First-principles data

CsKTl2Se4 (space group I4)
functional: PBEsol+D3
remark: doubtful: it includes the strain energy of another functional's geometry
total energy with respect to the I422 configuration with 100% unlike-atom pairs: -3.205 meV/atom